DFT results

PBEsol on r2SCAN geometries gives an extra Zn atom in amorphous Nb2O5 (charge +2, mean over cells) (remark: not checked against measurements; a learned potential made the glass) a migration barrier over 10 Å from the lowest-energy site of 0.98 eV. PBEsol on r2SCAN geometries predicts that an extra Rh atom in amorphous As2Se3 (charge 0, mean over cells) (remark: not checked against measurements; a learned potential made the glass; a lower path may be missing; the guest binds to a flaw of the glass in some cells) has a migration barrier over 10 Å from the lowest-energy site of 1.67 eV. HSE06 on r2SCAN geometries gives an excess Co atom in non-crystalline SnO2 (charge +2, mean over cells) (remark: not checked against measurements; a learned potential made the glass; a lower path may be missing) a migration barrier over 10 Å from the lowest-energy site of 2.86 eV. r2SCAN+rVV10 on r2SCAN geometries gives an extra Y atom in amorphous phosphosilicate with eight Si per P (charge +1, mean over cells) (remark: not checked against measurements; the glass is a bond-switching model; a lower path may be missing; charge or spin leaves the guest in some cells) a migration barrier over 10 Å from the lowest-energy site of 4.78 eV. r2SCAN+rVV10 on r2SCAN geometries predicts that an excess Ru atom in non-crystalline CaMgSi2O6 (charge 0, mean over cells) (remark: not checked against measurements; a learned potential made the glass) has a migration barrier over 10 Å from the lowest-energy site of 2.50 eV.